Computed values

crystal	space group	method	surface energy [J/m²]
Zr3RuO (001) surface	#63	DFT-r2SCAN	1.74